Simulation summary

| crystal | symmetry | theory | result |
|---|---|---|---|
| BaGe₄O₉ | P321 | DFT-r2SCAN | elastic constant C11 156 GPa; elastic constant C12 68.6 GPa; elastic constant C13 64.9 GPa; elastic constant C33 183 GPa; elastic constant C44 52.3 GPa; elastic constant C14 3.8 GPa |
| Pd₃Pt₄Ag₂ | P3m1 | DFT-r2SCAN | mean Bader effective charge Q_B of Pd 0.03 e; mean Bader effective charge Q_B of Pt -0.10 e; mean Bader effective charge Q_B of Ag 0.16 e |
| LiFeAs₂O₇ | C2 | r2SCAN+U | magnetic moment per atom 0.00 Bohr magnetons per atom |
| Sr₂PtTiO₆ | I4/m | DFT-HSE06 | calculated band gap 2.58 eV |